First-principles data

We ran r2SCAN on the (100) surface of Sc5SeS5 (C2/m) (5.5 Å film) and found that its work function is 3.42 eV.
When the (100) surface plane of Br$_{2}$Cl$_{4}$Cs$_{2}$Te (I4/mmm) (film 7.5 angstroms in thickness) is calculated with HSE06, the ionization potential is 6.82 eV.